Simulation summary

- ZnCo2SbO6 [#1]: r²SCAN+U energy of formation -1.4 eV/atom
- C12H8F3N3O [#2]: r²SCAN+rVV10 energy of formation -0.3 eV/atom
- V4C3As [#194]: r2SCAN energy of formation -0.6 eV/atom
- La4Ti3O8S4 [#5]: r2SCAN energy of formation -3.2 eV/atom